compound	symmetry	system	method	remark	result
Y3Pd2Sn3	P31m	Cd substituting for Pd, 1 in 6	DFT-r2SCAN	doubtful: the cells may differ in a second way, such as a distortion that only some of them made, so their differences needn't come from the stated change	average DOS within approximately ±0.4 eV of the Fermi level 0.468 states/eV per atom
C2HfTa3	P-3m1, no. 164	Na dopant on a Hf site (NaHf), dopant: Na, 25%	HISS	-	average DOS within approximately ±0.4 eV of the Fermi level 0.363 states/eV per atom
Ir12ScV3	Im-3m, no. 229	-	DFT-PBEsol	-	average DOS within approximately ±0.4 eV of the Fermi level 0.642 states/eV per atom; energy of mixing ΔE_mix (reference states: VIr3 and ScIr3, both in space group Pm-3m) -19.28 meV per atom
Ni3Ta	R-3m, no. 166	-	SCAN+rVV10	-	average DOS within approximately ±0.4 eV of the Fermi level 0.575 states/eV per atom
D019 SnTi3	-	Ag dopant on a Sn site (AgSn), dopant: Ag, 8.33%	DFT-HSE06	doubtful: the average over energy may be far from the value at the Fermi level itself, and can even change the other way	average DOS within approximately ±0.4 eV of the Fermi level 0.718 states/eV per atom
Ni3PdPt2	C2, no. 5	-	DFT-PBEsol	-	average DOS within approximately ±0.4 eV of the Fermi level 1.469 states/eV per atom; spin polarisation of the electronic states near the Fermi level -46.40 %; highest spin moment of any atom 0.822 μB
Ag2Mg4PdSn	R-3m, no. 166	-	SG4	-	average DOS within approximately ±0.4 eV of the Fermi level 0.294 states/eV per atom
SrZn3	Pmmn, no. 59	Mg dopant on a Zn site (MgZn) (site 1 of 2), dopant: Mg, 16.7%	DFT-PBEsol	-	average DOS within approximately ±0.4 eV of the Fermi level 0.531 states/eV per atom
Al6GdY2Zn6	Fmmm, no. 69	-	DFT-PBEsol	-	average DOS within approximately ±0.4 eV of the Fermi level 0.351 states/eV per atom; spin polarisation of the electronic states near the Fermi level -23.09 %; highest zone-center phonon frequency of the computed cell 317.2 cm-1; highest spin moment of any atom 7.043 μB; energy of mixing ΔE_mix (reference states: YZn2Al2 and GdZn2Al2, both in space group I4/mmm) 0.246 meV per atom
Ca5InSi2	Fmmm, no. 69	neutral missing Ca atom (VCa) (7-fold site), supercell of 32 atoms	DFT-HSE06	doubtful: the average over energy may be far from the value at the Fermi level itself, and can even change the other way	average DOS within approximately ±0.4 eV of the Fermi level 0.509 states/eV per atom
CoSi2WZr	I-4m2, no. 119	-	DFT-HSE06	-	average DOS within approximately ±0.4 eV of the Fermi level 0.370 states/eV per atom; spin polarisation of the electronic states near the Fermi level 1.99 %; highest spin moment of any atom 1.902 μB
HfCo4Ge6	I-42m	-	DFT-r2SCAN	-	average DOS within approximately ±0.4 eV of the Fermi level 0.483 states/eV per atom